compound  system  theory  remark  binding energy (positive if bound) relative to 2 separate atoms of interstitial H 5.1 Å into the GaN (Fermi level at the CBM of GaN) [eV]
V_N–2H complex near the Al2O3/GaN(0001) interface  distance from interface 1 1.5 Å, within GaN, (0001) Ga-face in contact with Al2O3  HSE06  one site in one model; the defect moves or rebonds away from this site; includes a wider rearrangement of the stack; not checked against measurements  2.91